At the vdW-DF2 level, H2S adsorbed on bare Cu(110) (coverage 0.93 per nm², intact) shows a shortest S(adsorbate)-Cu(surface) bond length of 2.48 Å.